First-principles data

Task: estimate the HISS result for a Si vacancy near the SiO2/Si0.75Ge0.25(001) interface (Si0.75Ge0.25 strained to Si) (3.3 Å into the Si0.75Ge0.25 from interface 2, at a site bonded to 1 Ge + 3 Si) (remark: one site in one model; a metastable level in HSE06; the defect moves or rebonds away from this site; a nearby site is lower; a lower state of another sort isn't counted; not converged with the cell's size; the same calculation in HSE06 missed its lab check).
Answer: (+2/+1) charge transition level above the VBM of Si0.75Ge0.25 0.02 eV